Computed values

CrRu5Al4 (P4/mmm) was studied in r²SCAN, where its density of states within about 0.2 eV of the Fermi level equals 0.678 states/eV per atom, its spin polarisation near the Fermi level equals 19.14 % and its largest spin moment on one atom equals 1.911 μB.

The (100) surface of IrB (P4/nmm) (12.8 Å film) was studied in HISS, where its work function equals 5.1 eV.

Within MACE-MPA-0 (machine-learned potential), Ta4VPd (Amm2, #38) is found to have a volume of 17 Å³/atom.

Within PET-MAD-S 1.6 (machine-learned potential), La3As2S (P-3m1, #164) is found to have a bulk modulus of 64 GPa.

Bi_Se in a sheet of Th2S2SeH2 (1/4 substitution) was studied in HSE (remark: doubtful: it includes the strain energy of another functional's geometry), where its substitution energy equals 4.0 eV.

a Lu2ZrO5(001) slab (Cmcm, #63) (film thickness 10.7 Å) was studied in rev-vdW-DF2, where its electron affinity equals 1.6 eV.

Within MACE-MPA-0 (machine-learned potential), a Co4Pt3Ni(010) slab (Immm, #71) (film thickness 9.3 Å) is found to have a surface energy of 2.2 J/m2.

TiSn2TaS8 (P2/m, #10) was studied in HSE06+D3(BJ) (remark: doubtful: it includes the strain energy of another functional's geometry), where its formation energy equals -0.9 eV/atom.

Ca3LaAu4 (Im-3m, #229) was studied in r²SCAN, where its density of states within about 0.4 eV of the Fermi level equals 0.639 states/eV per atom.

Within PET-OMat-S (machine-learned potential), a neutral Te vacancy in UGeTe (I4/mmm) (30-atom cell, from the pure elements) is found to have a formation energy of 3.0 eV.

Within HSE, Ir substituting for Rh in Sr2Rh2Ga3 (C2/m) (1 in 8) (remark: doubtful: the cells may differ in a second way, such as a distortion that only some of them made, so their differences needn't come from the stated change) is found to have a density of states within about 0.4 eV of the Fermi level of 0.318 states/eV per atom.

Hf5ZrFeSn2 (Amm2, #38) was studied in PET-OMat-S (machine-learned potential), where its shear modulus (Hill average) equals 57.91 GPa, its Young's modulus (Hill average) equals 148.2 GPa, its highest zone-centre vibration of the computed cell equals 216.0 cm⁻¹, its energy of mixing from Zr6FeSn2 and Hf6FeSn2 in the P-62m structure equals 8.240 meV/atom, its Poisson's ratio (Hill average) equals 0.279 and its longitudinal speed of sound in a polycrystal equals 4.091 km/s.